* PdSi (space group Pnma), randomly placed Pd vacancies, 6.2 per 100 lattice sites, or 12% of the Pd sites: DFT-PBEsol (remark: a cell changed shape, which a film might not allow) closest Pd···Pd contact 2.79 Å, smallest separation between any palladium atom and its nearest silicon neighbour 2.35 Å, closest Si···Si contact 2.42 Å